Calculated properties

formula & space group & method & remark & formation energy [eV/atom] \\
\hline
orthorhombic HfO₄Sn & Pmmm & RPA@r2SCAN & - & -2.83 \\
FrCs3Br4 & Cmmm & PBEsol+SOC & doubtful: it includes the strain energy of another functional's geometry & -1.87 \\
trigonal Ba₃O₉SnTi₂ & P3̄m1 & PBEsol & - & -2.92 \\
Sc2MoZn5 & I4mm & AM05 & doubtful: it includes the strain energy of another functional's geometry & -0.12 \\
trigonal I₆RhTlZn & P312 & r2SCAN+D3(BJ)-ATM+SOC & - & -0.68 \\
tetragonal GeS₄Sn & I4̄ & PBEsol & - & -0.34 \\
tetragonal FeMn₂Zn & P4/mmm & optB88-vdW & doubtful: it includes the strain energy of another functional's geometry & 0.12 \\
tetragonal CuNa₂PS₄ & I4̄ & r2SCAN & - & -0.83 \\
tetragonal Al₂CuNi & P4/mmm & AM05 & - & -0.46 \\
rhombohedral Cd₂S₃Se₂Zn₃ & R3m & PBEsol & - & -0.65 \\
MgZnO2 & P4/mmm & HSE06 & - & -2.11 \\
orthorhombic K₄Li₃NaS₂Se₂ & Fmm2 & PBEsol & - & -1.19 \\